DFT results

crystal & symmetry & system & method & remark & result \\
\hline
W-Ag compound W3Ag & Immm & - & optB88-vdW & - & density of states within about 0.2 eV of the Fermi level 0.678 states/eV per atom; mean Fermi velocity 4.179 10⁵ m/s \\
YScRhPt & P4mm & (110) surface, 9.4 Å film & HSE12s & doubtful & density of states within about 0.2 eV of the Fermi level 0.515 states/eV per atom \\
AuCu & I41/amd & - & PBEsol & - & density of states within about 0.2 eV of the Fermi level 0.286 states/eV per atom; mean Fermi velocity 11.17 10⁵ m/s \\
Au2Ag6Sb (gold silver antimonide) & Immm & (010) facet, thickness t = 13.0 Å & HSE06 & - & density of states within about 0.2 eV of the Fermi level 0.279 states/eV per atom \\
BaIrRhB2 & I-4m2 & - & LDA & - & density of states within about 0.2 eV of the Fermi level 0.248 states/eV per atom \\
Sc-Cu-Al compound Sc5Cu4Al & - & (101) thin film, ~13 Å thick ({510} of the parent cubic lattice) & PBEsol & - & density of states within about 0.2 eV of the Fermi level 0.835 states/eV per atom \\
V-Cr compound V11Cr & Cmmm & (010) facet, thickness t = 18.8 Å & PBEsol & - & density of states within about 0.2 eV of the Fermi level 1.577 states/eV per atom \\
Ti-Pd compound Ti3Pd2 & P4/mmm & (110) facet, thickness t = 4.0 Å & PBEsol & - & density of states within about 0.2 eV of the Fermi level 1.349 states/eV per atom; spin polarisation near the Fermi level 15.40 %; largest spin moment on one atom 0.706 μB \\
Au-Cu-Sn compound Au5CuSn6 & P-31m & (11-20) facet, thickness t = 11.2 Å & PBEsol & - & density of states within about 0.2 eV of the Fermi level 0.473 states/eV per atom \\
Ca3Ag2Ge4 (calcium silver germanide) & C2/m & (010) facet, thickness t = 8.7 Å & PBEsol & - & density of states within about 0.2 eV of the Fermi level 0.484 states/eV per atom \\
Y-Rh-Ga-Al compound YRh4Ga2Al & R-3m & (10-10) facet, thickness t = 6.2 Å & PBEsol & - & density of states within about 0.2 eV of the Fermi level 0.434 states/eV per atom \\
W-Pt-Ni compound WPtNi2 & I-4m2 & - & LDA & - & density of states within about 0.2 eV of the Fermi level 0.676 states/eV per atom; mean Fermi velocity 3.086 10⁵ m/s \\
Sr-Ca-Cu compound SrCa2Cu9 & C2/m & (100) facet, thickness t = 4.2 Å & HSE06 & doubtful: the k-mesh, or the interpolation on it, may be too coarse & density of states within about 0.2 eV of the Fermi level 0.248 states/eV per atom \\
ScAu2Si (scandium gold silicide) & Cmcm & (001) facet, thickness t = 13.9 Å & HSE06 & - & density of states within about 0.2 eV of the Fermi level 0.359 states/eV per atom \\
TaSe2 (tantalum selenide) & R-3m & 2D slab, layer number N = 1 & optB88-vdW & - & density of states within about 0.2 eV of the Fermi level 0.636 states/eV per atom \\
orthorhombic CrB(100) surface & - & thickness t = 7.2 Å & PBEsol & doubtful: the cells may be in different spin or electronic states, so their differences needn't come from the stated change & density of states within about 0.2 eV of the Fermi level 0.782 states/eV per atom \\
Pt2Se3Te & P21/m & 2D slab, 2-layer stack & r2SCAN+D3(BJ) & - & density of states within about 0.2 eV of the Fermi level 0.213 states/eV per atom \\
Ta-Ru compound Ta3Ru & Fm-3m & (110) facet, thickness t = 6.8 Å & HSE06 & - & density of states within about 0.2 eV of the Fermi level 0.730 states/eV per atom \\
Ti5NbRu6 & Immm & (001) surface, 19.5 Å film & r2SCAN-L & - & density of states within about 0.2 eV of the Fermi level 0.525 states/eV per atom \\
Hf-Zr compound HfZr2 & Cmcm & (001) facet, thickness t = 7.6 Å & PBEsol & - & density of states within about 0.2 eV of the Fermi level 1.601 states/eV per atom \\
Au2Cu2SnSb (gold copper tin antimonide) & I4mm & - & HSE06 & - & density of states within about 0.2 eV of the Fermi level 0.254 states/eV per atom \\
Ta-Ru-Pt compound Ta5Ru6Pt & Immm & (001) facet, thickness t = 19.0 Å & optPBE-vdW & - & density of states within about 0.2 eV of the Fermi level 0.633 states/eV per atom \\
Pd-Au-Sn compound Pd4AuSn & C2/m & - & r2SCAN-L & - & density of states within about 0.2 eV of the Fermi level 0.399 states/eV per atom \\
Mg-Ni-In compound MgNiIn & Pnma & (010) facet, thickness t = 6.4 Å & r2SCAN & doubtful & density of states within about 0.2 eV of the Fermi level 0.696 states/eV per atom \\
Nb-Rh-Ni compound NbRhNi & Amm2 & (100) facet, thickness t = 17.3 Å & LDA & - & density of states within about 0.2 eV of the Fermi level 0.697 states/eV per atom \\
La3MnGa3Ge2 (lanthanum manganese gallium germanide) & P-62m & (10-10) facet, thickness t = 18.7 Å & TASK & not the ground state & density of states within about 0.2 eV of the Fermi level 0.429 states/eV per atom; spin polarisation near the Fermi level -11.89 %; largest spin moment on one atom 3.916 μB \\
Ru-Co-Al compound RuCoAl & Cmcm & (001) facet, thickness t = 4.2 Å & LDA & - & density of states within about 0.2 eV of the Fermi level 1.694 states/eV per atom; spin polarisation near the Fermi level 3.29 %; largest spin moment on one atom 1.193 μB \\
TaMo2S6 (tantalum molybdenum sulfide) & Cm & 2D slab, 2-layer stack & rVV10 & - & density of states within about 0.2 eV of the Fermi level 0.337 states/eV per atom \\
EuCoO3 (europium cobalt oxide) & Pnma & (001) facet, thickness t = 10.5 Å & PBEsol & - & density of states within about 0.2 eV of the Fermi level 1.529 states/eV per atom; spin polarisation near the Fermi level 48.71 %; largest spin moment on one atom 6.183 μB \\
Ag-Cu compound AgCu8 & R-3 & (10-11) facet, thickness t = 15.1 Å & HSE06 & - & density of states within about 0.2 eV of the Fermi level 0.224 states/eV per atom \\
Y3C2 (yttrium carbide) & R-3m & (11-20) facet, thickness t = 9.0 Å & HSE06 & - & density of states within about 0.2 eV of the Fermi level 0.238 states/eV per atom \\
CaC6 (calcium carbide) & R-3m & - & r2SCAN & - & density of states within about 0.2 eV of the Fermi level 0.192 states/eV per atom \\